* AlBN₂ in No. 38, at a pressure of 1 GPa: rVV10 a-axis lattice constant 6.393 Å, unit-cell parameter b 2.785 Å, cell length c 15.00 Å, crystallographic density D_x 2.455 g/cc, mean nearest-neighbor separation 1.563 Å, shortest N nearest-neighbour distance 1.386 Å
* Cl₄GaLi in No. 12, uniaxial strain ε = -3% along [010]: PBE+D3(BJ) a-axis lattice constant 11.91 Å, unit-cell parameter b 3.448 Å, cell length c 6.159 Å, crystallographic density D_x 2.920 g/cc, mean nearest-neighbor separation 2.377 Å, shortest Ga nearest-neighbour distance 2.305 Å